{"formula": "h-BN", "case": "nitrogen-oxygen pair (N_B–O_N), at the measured lattice, charge 0, Cs symmetry, atom: the defect's O, with 2 B as neighbours", "xc": "DFT (r2SCAN)", "B-O-B angle [deg]": 123}